Computed values

When the reaction Co(iPr-dad)* → Co* + iPr-dad* on Co/Si-terminated CoSi(100) (iPr-dad: 1,4-diisopropyl-1,4-diazabutadiene) is calculated with rev-vdW-DF2 (remark: the barrier may be too low, as DFT didn't follow the whole path; a much lower path may exist), the Co–N distance in the transition state, breaking bond is 3.20 Å, the imaginary frequency of the transition state (magnitude, rigid slab) is 53 1/cm, the Bader charge on the adsorbate in the transition state (net) is -0.94 e and the zero-point energy contribution to the forward activation barrier is -0.05 eV.

When the reaction Co(iPr-amd)2* → Co(iPr-amd)* + iPr-amd* on Si-terminated CoSi2(111) (iPr-amd: N,N'-diisopropylacetamidinate) is calculated with rev-vdW-DF2 (remark: the barrier may be far too high, as the path may not begin at the reactant's lowest pose; DFT didn't follow the whole path), the Co–N distance in the transition state, breaking bond is 1.91 Å, the imaginary frequency of the transition state (magnitude, rigid slab) is 35 1/cm, the Bader charge on the adsorbate in the transition state (net) is 0.14 e and the zero-point energy contribution to the forward activation barrier is -0.02 eV.

We ran rev-vdW-DF2 on the elementary step Co(CO)2(NO)* → Co(CO)2* + NO* on CoAl(110) with mixed Al/Co termination and found that its Co–N distance in the transition state, breaking bond is 2.47 Å, its imaginary frequency of the transition state (magnitude, rigid slab) is 177 1/cm, its Bader charge on the adsorbate in the transition state (net) is -1.48 e and its zero-point energy contribution to the forward activation barrier is -0.04 eV.